Computed values

MoO2 [Fm-3m], P substituting for O, 1 in 32 by GGA-PBEsol (remark: doubtful: the cell isn't fully relaxed) → net spin moment of the cell 15 μB, largest spin moment on one atom 1.241 μB